Simulation summary

| Crystal | Space group | Theory | Bulk modulus B_0 [GPa] |
|---|---|---|---|
| Ag3 Li1 O2 | No. 72 | DFT-r2SCAN | 80 |